Crystal, Space group, System, lab value, Theory, Remark, Result
rhombohedral SnZnO3, No. 155, -, -, r2SCAN+rVV10, -, hole mass (harmonic mean over directions) 1.645 m_e
gamma-Mg2GeO4, -, +2% biaxial strain parallel to (110), -, DFT-LDA, doubtful, hole mass (harmonic mean over directions) 0.898 m_e
SiO2, Ima2, "+1.5% biaxial strain in the (001) plane, other dimensions held", -, GGA-PBEsol, doubtful, hole mass (harmonic mean over directions) 4.253 m_e
dwornikite (H2NiSO5), -, -, -, GGA-PBE, doubtful, hole mass (harmonic mean over directions) 4.517 m_e
rutile TiO2, P42/mnm, +2.25% shear strain between [100] and [001], "unstrained TiO2 (anatase, I41/amd): hole mass 0.8 m_e", PW91, -, hole mass (harmonic mean over directions) 3.314 m_e
rhombohedral ordered HTa0.5Nb0.5O3, No. 146, -, -, DFT-LDA, -, hole mass (harmonic mean over directions) 1.029 m_e
Zn2SeTe, P3m1, -, -, revPBE, -, hole mass (harmonic mean over directions) 0.221 m_e
BaSrHf2O6, Imm2, -, -, GGA-PBEsol, doubtful, hole mass (harmonic mean over directions) 2.314 m_e
tetragonal CaCs2H2Cl2, No. 123, fixed Rb2CaH2Cl2 cell, -, DFT-LDA, -, hole mass (harmonic mean over directions) 1.739 m_e
orthorhombic HfGeO4, No. 65, -, -, GGA-PBE, -, hole mass (harmonic mean over directions) 1.758 m_e; shear modulus (Hill average) 110.2 GPa; Young's modulus (Hill average) 280.6 GPa; Poisson's ratio (Hill average) 0.273; longitudinal speed of sound in a polycrystal 6.735 km/s
orthorhombic HfAl2CaO6, No. 44, -, -, GGA-PBEsol, -, hole mass (harmonic mean over directions) 1.138 m_e
HgBe3S2Se2, Pmm2, -, -, LDA (VWN), doubtful, hole mass (harmonic mean over directions) 0.624 m_e
ferroelectric orthorhombic ZrO2, -, -1% biaxial strain parallel to (001), -, DFT-LDA, -, hole mass (harmonic mean over directions) 2.027 m_e
cubic CdFeCs2Ge6N6, No. 225, -, -, TPSS, -, hole mass (harmonic mean over directions) 0.885 m_e
orthorhombic Hf2LaKO6, No. 25, -, -, GGA-PBEsol, doubtful, hole mass (harmonic mean over directions) 1.841 m_e
monoclinic Al3Ga2Y3N8, No. 6, fixed In3Ga2Al3N8 cell, -, GGA-PBEsol, -, hole mass (harmonic mean over directions) 2.879 m_e